DFT results

Si(100)-(2×1), with one OH and one H on each dimer, and every OH on the same side of the row, N atom (in C12H31MoN4; bonded to C and Mo; one of 2 alike) of reacted Mo(NtBu)2(NMe2)2 (turned into C12H31MoN4 (with H from the slab, on O)), coverage 0.42 per nm² by r2SCAN ΔSCF on r2SCAN+rVV10 geometries (remark: not checked against measurements; the surface is metastable, as it has a lower form; other products may be lower) -> initial-state part of the N 1s shift (relative to N bonded to C and Mo in gaseous Mo(NtBu)2(NMe2)2) 0.65 eV
SiO₂-covered GaN(11̄00), N atom (bonded to 1 Si at 1.76 Å and 3 Ga at 1.93 to 2.00 Å; 2.0 Å from the defect's centre; 0.9 Å into the GaN from the interface) at a Ga dangling bond (backed by three N) (charge 0; spin moment 1 μB; 0.7 Å into the GaN from the interface) in a stack by PBEsol ΔSCF on HSE06 geometries (remark: atoms' shifts narrowly missed their lab check; one small model of the interface) -> initial-state part of the N 1s shift (relative to the mean line inside the GaN without the defect) -0.33 eV, final-state (screening) part of the N 1s shift (relative to the mean line inside the GaN without the defect) 0.27 eV
hydroxylated (0001) surface of hexagonal La₂O₃ with 10.0 OH groups per nm², N atom (bonded to 2 C, and to La of the surface) of intact adsorbed pyridine, at a coverage of 0.83/nm² by r2SCAN ΔSCF on r2SCAN+rVV10 geometries (remark: not checked against measurements; one of several forms of this termination; the surface is metastable, as it has a lower form) -> initial-state part of the N 1s shift (relative to N bonded to 2 C in gaseous pyridine) 0.45 eV
clean, distorted cubic TaN(100) surface, N atom (bonded to 2 C and Si) of intact adsorbed SiH(NMe2)3, at a coverage of 0.65/nm² by r2SCAN ΔSCF on r2SCAN+rVV10 geometries (remark: not checked against measurements; the thin slab distorts; the surface is metastable, as it has a lower form; the slab is probably too thin, so it may be 0.4 eV off) -> initial-state part of the N 1s shift (relative to N bonded to 2 C and Si in gaseous SiH(NMe2)3, after adding the adsorbate-free surface's work function) 0.58 eV
Al₀.₂₅Ga₀.₇₅N with Si₃N₄ films on its polar faces, N atom (bonded to 1 H at 1.02 Å and 2 Si at 1.75 to 1.81 Å; 2.7 Å from the defect's centre; 2.2 Å into the amorphous Si3N4 from the interface at the N face (000-1) of Al0.25Ga0.75N) at an N vacancy (charge 0; spin moment 1 μB; 3.7 Å into the amorphous Si3N4 from the interface at the N face (000-1) of Al0.25Ga0.75N) in a stack by PBEsol ΔSCF on HSE06 geometries (remark: atoms' shifts narrowly missed their lab check; one small model of the interface; the carrier is trapped on other atoms nearby) -> initial-state part of the N 1s shift (relative to the same atom without the defect) -0.05 eV, final-state (screening) part of the N 1s shift (relative to the same atom without the defect) 0.02 eV
pseudomorphic Al₀.₂₅Ga₀.₇₅N layer on a GaN(0001) substrate, N atom (bonded to 1 Al at 1.89 Å and 3 Ga at 1.95 to 1.96 Å; 3.2 Å from the defect's centre; 1.0 Å into the Al0.25Ga0.75N from the interface at the Ga face (0001) of GaN) at an N vacancy (charge 0; spin moment 1 μB; 1.6 Å into the GaN from the interface at the Ga face (0001) of GaN) in a stack by PBEsol ΔSCF on HSE06 geometries (remark: atoms' shifts narrowly missed their lab check; one small model of the interface; the alloy is an ordered stand-in) -> initial-state part of the N 1s shift (relative to the same atom without the defect) -0.01 eV, final-state (screening) part of the N 1s shift (relative to the same atom without the defect) -0.18 eV
hydroxylated (0001) surface of α-Al₂O₃ with a bridging OH density of 15.3 nm⁻², N atom (in C9H24HfN3; bonded to 2 C and Hf; one of 3 alike) of the adsorbed product of the step O-H* + Hf(NEtMe)4 → O-Hf(NEtMe)3* + HNEtMe, at a coverage of 0.73/nm² by r2SCAN ΔSCF on r2SCAN+rVV10 geometries (remark: not checked against measurements; the product may have lower forms) -> initial-state part of the N 1s shift (relative to N bonded to 2 C and Hf in gaseous Hf(NEtMe)4) -0.72 eV